formula, case, functional, remark, result
"In-Ga-Zn oxide (amorphous, 2:1:1 metal atomic ratio)", "O atom (bonded to 1 In, 1 Ga and 1 Zn; 3.93 Å from the defect) at interstitial H (charge +1; as a hydroxyl; nearest metals Zn at 2.4 Å, In at 2.6 Å, Zn at 2.6 Å, Ga at 2.7 Å and In at 2.8 Å)", HSE06 on r2SCAN geometries, such values missed their lab check; a learned potential made the glass; includes a lasting rearrangement of the glass, ¹⁷O quadrupolar coupling constant C_Q 6.10 MHz
alpha-quartz SiO2, "Si-site C paired with a vacancy on the O sublattice (CSi–VO), charge -1, spin 1/2, about C1 symmetry, nucleus: Si with 3 O at 1.61 to 1.65 Å and 1 C at 1.87 Å, 1.87 Å from the atom with the most spin", PBEsol on HSE06 geometries, the isotropic part lacks core polarization, ²⁹Si Fermi contact term 48.1 MHz; silicon-29 dipolar hyperfine coupling constant (A∥ − A_iso)/2 -5.93 MHz
Si dangling bond (backed by two N and one O) with As in place of the Si near the interface of SiO2 on Si3N4, 0.7 Å into the amorphous Si3N4 from interface 2, HSE06, one site in one model, "spin-only total magnetic moment of the supercell, charge state -2 0.00 Bohr magnetons; d_min of the As atom (bond to N, q = -2) 1.807 Å; net atomic charge on the As atom from IAO population analysis, charge state -2 0.47 e"
clean (0001) surface of ruthenium, "surface Ru atom (bonded to 9 Ru, and to O and C of the adsorbate; level with the adsorbate-free surface's top heavy atom; one of 2 alike) beside the adsorbed product of the step W(CO)5* → W(CO)4* + CO* (earlier: W(CO)6 dissociates at its bond to CO), coverage 0.99 per nm²", r2SCAN on r2SCAN+rVV10 geometries, the product may have lower forms, "Ru Bader charge (ground state) 0.18 e; final-state partial charge on Ru from Bader analysis, including the charge of the core hole -0.11 e"
gaseous AsCl2(NEtMe)⁺, "doublet, cation of: dichloro(ethylmethylamino)arsine", ωB97X-D3(BJ), the ion is at best metastable, E_ZPE 3.081 eV
CHNH(a) → HCN(a) + H(a) on HfN(100)-Hf/N, -, r2SCAN+rVV10//rev-vdW-DF2, not checked against measurements; the program warned about an electronic state, "energy change of the surface reaction, each species adsorbed on its own -0.16 eV"
clean NiAl(110) surface, "surface Al atom (bonded to 6 Ni and 2 Al, and to Cl of the adsorbate; 0.2 Å above the adsorbate-free surface's top heavy atom; one of 2 alike) beside intact adsorbed MoO2Cl2, coverage 1.08 per nm²", r2SCAN ΔSCF on r2SCAN+rVV10 geometries, "its lab check passed, but had no case like this", "aluminum 2p3/2 core-electron binding energy shift (ΔCEBE) from the same level in the substrate 0.45 eV; Al 2p3/2 XPS shift due to initial-state effects, measured from the substrate's own peak 0.55 eV; core-hole screening contribution to the Al 2p3/2 BE shift relative to the substrate signal -0.10 eV"
amorphous InGaZnO4 quenched at 270 K/ps, "Ga atom (bonded to 5 O; 3.82 Å from the defect) at interstitial H (charge -1; as H on metal; nearest metals Zn at 1.6 Å, In at 1.8 Å, Zn at 3.0 Å, Ga at 3.2 Å and In at 3.3 Å)", HSE06 on r2SCAN geometries, such values missed their lab check; a learned potential made the glass; usually not the lowest form at this charge; includes a lasting rearrangement of the glass, ⁷¹Ga quadrupolar coupling constant C_Q -15.1 MHz
Ta(HCl)(NH)Cl3* → Ta(NH)Cl3* + HCl* on the N-terminated ε-TaN(10-11) surface, -, r2SCAN+rVV10//rev-vdW-DF2, the same calculation in rev-vdW-DF2 missed its lab check; a reactant or product has no intact minimum, activation energy from the adsorbed reactant 0.07 eV
Sb in place of one Si atom 4.4 Å below the Si-terminated tetragonal WSi2(112) surface, -, rev-vdW-DF2, this method missed its lab check on pure metals, "substitutional incorporation energy (Sb source: gaseous SbH3 minus 3/2 H2, Si sink: crystalline Si) 0.53 eV"
Ge (Fd-3m) with Al on 1.85% of the Ge sites (8.1×10²⁰ cm⁻³), "periodic array of neutral dopants, at the undoped r2SCAN lattice, no spin-orbit coupling, conduction band edge taken at L", LAK on r2SCAN geometries, not checked against measurements, number of free holes per dopant atom 1
reaction in which H2O2 in water oxidizes the gallium–arsenic bond of the GaAs model cluster Ga(OH)2(H2O)-AsH2, "1 further explicit water, etchant at 1 mol/L, multistep oxidation", ωB97M-V/SMD//B3LYP-D4, "this method missed its lab check; no saddle was found, so a constrained structure stands in for it; includes the metal's uptake of water; the metal may hold too few waters", G(TS2) − G(separated reactants) for the Ga–As bond-breaking step at 25 °C -219.1 kJ mol⁻¹
gas-phase reaction Sc(MeCp)3 → Sc(MeCp)2 + MeCp, -, a collision-limit estimate on PBE0-D3(BJ), not checked against measurements, upper bound on log10(k∞/s⁻¹) at 200 °C -9.8; upper bound on log10(k∞/s⁻¹) at 300 °C -4.4; upper bound on log10(k∞/s⁻¹) at 400 °C -0.6
W on Ti sites of the (011) twin boundary in the C54 polymorph of TiSi2, "3.53 solute atoms per nm², with a the shortest axis and c the longest", LAK + Landauer transport, the same calculation in r2SCAN missed its lab check on pure metals' clean boundaries; the solute hardly binds there; the solute's site lies off the boundary plane; may not be converged, added area-specific resistance vs. the undoped boundary 0.579 fΩ m²; resistance-area product 1.39 fΩ m²; electron reflection coefficient R (mean) 46.1 %; Landauer G/A 0.3313 ×10¹⁵ S/m²
"Cu2O(100) with a bridging OH density of 5.6 nm⁻², as a model of the native oxide on Cu", "tricarbonyl(trimethylenemethane)ruthenium adsorbed on a full inhibitor layer of (dimethylamino)trimethylsilane (bound by SiMe3(NMe2) + H* → SiC3H9* + C2H7N; 2.8 per nm²), less one molecule per cell,, 1.43 nm² cell", transition-state theory on HSE06-D3(BJ)//r2SCAN+rVV10, not checked against measurements; with estimated vibrations, "E_a(molecular desorption, 250 °C) in the Arrhenius rate law 0.71 eV; base-10 logarithm of the rate constant for desorption of the intact molecule in s⁻¹ at 150 °C 9.1; base-10 logarithm of the rate constant for desorption of the intact molecule in s⁻¹ at 250 °C 10.7; base-10 logarithm of the rate constant for desorption of the intact molecule in s⁻¹ at 350 °C 11.8"
"stack of α-In2Se3-type Ga2Se3 (fourfold side down), α-In2Se3-type Ga2Se3 (fourfold side down) and α-In2Se3-type Ga2Se3 (fourfold side up) (bottom to top) in AbBcA BaAcB AcBbA stacking", "sites lettered from the bottom, anions in capitals", optB86b-vdW, "not checked against measurements; rough, as the gap is nearly or fully closed", E_b per interface 20.43 meV Å⁻²; electrostatic potential difference (vacuum above minus vacuum below) -850.4 mV; out-of-plane 2D polarization (positive upward) -7.530 pC/m
the aqueous equilibrium [TiO(C2O4)(OH)2]²⁻ + C2H2O4 ⇌ [Ti(C2O4)2(OH)2]²⁻ + H2O, "ligand, in any protonation state: oxalate", ωB97M-V/SMD//B3LYP-D4 with 12 explicit outer waters, "not checked against measurements, and ωB97M-V/SMD's mean absolute error on binding constants is 1.8 log units", log10(K_eq) at T = 25 °C 13.5; standard molar Gibbs energy of reaction at 25 °C -77.2 kJ mol⁻¹
adsorbed OH on Si-terminated NbSi2(10-12), -, optB88-vdW//rev-vdW-DF2, the same calculation in rev-vdW-DF2 missed its lab check, ΔE_f [H2O(g)/H2(g) reference] -1.30 eV
non-defect O atom near the interface of a-InGaZn4O7 with an a-HfO2 overlayer, "3.1 Å into the amorphous HfO2 from interface 2, total charge +1, reaction: O-H → H on another O, sought towards the channel's middle", r2SCAN + harmonic transition-state theory, "one path at one site in one model; only H's modes are counted, with one too many at the saddle; no tunnelling; not checked against measurements", deuterium kinetic isotope effect (k_H/k_D) on the forward rate constant at 125 °C 1.8; deuterium kinetic isotope effect (k_H/k_D) on the forward rate constant at 400 °C 1.4
wurtzite GaN co-doped with Li (4.17% of cation sites) and Nb (4.17% of cation sites), "stress-free, one quasi-random Ga44Li2Nb2N48 cell, single domain", HSE06, not checked against measurements, "e33 0.84 C/m²; e31 -0.38 C/m²; e15 -0.26 C/m²; e31,f -0.60 C/m²"
"free-standing ZrO2 slab (parent phase: polar orthorhombic Pca21, orientation: (011), cation layers: 8)", "polar axis c, bare, faces named by its polarization as cut", r2SCAN+rVV10, "not checked against measurements; the film left that phase as it relaxed, and what it became depends on the search", average bond length of 3-fold coordinated O at the negative polar surface 2.16 Å; average Bader charge of O bonded to 3 cations at the negative polar face -1.32 e
Ni adsorbed on free-standing monolayer 1T-HfSe2, -, HSE06, the same atoms are lower as another defect; such values missed their lab check, (+1/0) level relative to the valence band maximum 0.70 eV; (+1/0) level's depth below the conduction band minimum 0.66 eV; ε(+1/0) vs. vacuum -5.44 eV
the gas-phase dissociation MoO2Cl2(NHMe2)⁺ (in loosely held pieces) → MoOCl2(NHMe2)⁺ + O, -, ωB97M-V//ωB97X-D3(BJ), not checked against measurements, fragmentation energy at 0 K 4.01 eV
HI adsorbed on the Co/Si termination of CoSi(100), -, detailed balance with unit sticking on r2SCAN+rVV10//rev-vdW-DF2, the same calculation in rev-vdW-DF2 missed its lab check on binding energies; the slab's lower magnetic state isn't used, common logarithm of the desorption rate coefficient k_des in s⁻¹ at 200 °C 6.2; common logarithm of the desorption rate coefficient k_des in s⁻¹ at 300 °C 7.7; common logarithm of the desorption rate coefficient k_des in s⁻¹ at 400 °C 8.7